optB88-vdW//rev-vdW-DF2 predicts that SiCl4(a) → SiCl3(a) + Cl(a) on Si-terminated TaSi2(10-12) predosed to a coverage of 17.7 Ta atoms/nm² (lateral cell area: 1.53 nm²) (remark: the same calculation in rev-vdW-DF2 missed its lab check on clean surfaces' barriers; the layer has a lower arrangement that the search missed; the surface itself rearranges; the path may rise further; only an estimate, as no saddle converged; further bonds break past the saddle) has a transition-state energy relative to the gas-phase reactant of -0.83 eV. r2SCAN+rVV10//rev-vdW-DF2 gives the reaction Ir(EtCp)(chd)* → Ir(EtCp)* + chd* on Ir(111) precovered with 7.4 O per nm² (1.61 nm² cell, chd: 1,3-cyclohexadiene) (remark: the same calculation in rev-vdW-DF2 missed its lab check on clean surfaces' barriers; any barrier to entering the layer is left out; DFT didn't follow the whole path) a transition-state energy relative to the gas-phase reactant of -0.24 eV. rev-vdW-DF2 predicts that the reaction MoCp(CO)2(NO)* → Mo(cyclo[CCHCHCHCH])(CO)2(NO)* + H* on Mo(321) precovered with 1.8 (Cp) per nm² (lateral cell area: 1.67 nm²) (remark: this method missed its lab check on clean surfaces' barriers) has a transition-state energy relative to the gas-phase reactant of -4.72 eV and a ΔΔE_TS (covered − clean, each vs. gas phase) of 0.41 eV. RPBE//rev-vdW-DF2 predicts that I loss from adsorbed AlI3 to give AlI2* and I* on the Al/Sc termination of Al3Sc(111) after preadsorption of 7.7 Br atoms nm⁻² (lateral cell area: 1.16 nm²) has a transition-state energy relative to the gas-phase reactant of 1.81 eV. RPBE//rev-vdW-DF2 gives the reaction O2* → 2 O* on Rh(211) precovered with 2.8 CH2CHCH2 per nm² (1.07 nm² cell) (remark: any barrier to entering the layer is left out) a transition-state energy relative to the gas-phase reactant of -0.76 eV. RPBE//rev-vdW-DF2 gives the elementary step CH3CH(CH3)OH* → CH3CH(CH3)O* + H* over Ru(0001) in the presence of 1.3 adsorbed PhEt molecules per nm² (1.59 nm² cell, PhEt: ethylbenzene) (remark: any barrier to entering the layer is left out) a transition-state energy relative to the gas-phase reactant of 0.90 eV. RPBE//rev-vdW-DF2 gives the reaction AlH(CH3)2* → Al(CH3)2* + H* on Al/Ni-terminated NiAl(110) precovered with 2.4 (Cp) per nm² (1.64 nm² cell) (remark: the layer rearranges into a higher form than its reference, and a lower one may exist; the search may have missed a lower arrangement of the layer; any barrier to entering the layer is left out) a transition-state energy relative to the gas-phase reactant of -0.44 eV. optB88-vdW//rev-vdW-DF2 predicts that the reaction Ti(N(CH3)2)4* → Ti(CH3NCH2)(N(CH3)2)3* + H* on Si-terminated C54-TiSi2(111) precovered with 8.8 Cl per nm² (lateral cell area: 1.82 nm²) (remark: the same calculation in rev-vdW-DF2 missed its lab check on clean surfaces' barriers; the layer has a lower arrangement that the search missed; the surface itself rearranges; the layer rearranges into a higher form than its reference, and a lower one may exist; may include a further rebuilding of the surface) has a transition-state energy relative to the gas-phase reactant of 0.46 eV.